Simulation summary

We ran DFT (PBEsol) on Na substituting for Mg (site 1 of 2) in Mg3In2Ge3N8 (P-4) (1 in 6) and found that its substitution energy is 3.1 eV.
When a neutral S-on-Si antisite in Sc5SiS5 (C2/m) (44-atom cell, from the pure elements) is calculated with hybrid DFT (HSE06) (remark: doubtful: it includes the strain energy of another functional's geometry), the formation energy is -2.4 eV.